Calculated properties

Task: estimate the r²SCAN ΔSCF on r²SCAN+rVV10 geometries result for a C atom (bonded to 2 H, C and Al; C-C 1.54 Å, C-Al 2.00 Å; one of 2 alike) of intact adsorbed Al(iBu)3 on α-cristobalite SiO2(101) with 4.9 single silanols per nm² (coverage 0.61 per nm²) (remark: not checked against measurements).
Answer: core-level C 1s binding-energy shift (relative to C bonded to 2 H, C and Al in gaseous Al(iBu)3) -0.64 eV, initial-state part of the C 1s shift (relative to C bonded to 2 H, C and Al in gaseous Al(iBu)3) -0.02 eV and final-state (screening) part of the C 1s shift (relative to C bonded to 2 H, C and Al in gaseous Al(iBu)3) -0.62 eV